Simulation summary

aqueous [Te(OH)6] complex, octahedral, singlet by B3LYP-D4/C-PCM with 12 explicit outer waters => mean bond length from Te to hydroxide 1.968 Å, mean number of hydrogen bonds donated to the outer waters 6, mean number of hydrogen bonds accepted from the outer waters 4.7